Sr2Rh2Zn [Immm]
functional: r²SCAN
formation energy per atom: -0.37 eV atom⁻¹

YTl3S3 [P2_1/m, #11]
functional: r2SCAN+rVV10
formation energy per atom: -1.18 eV atom⁻¹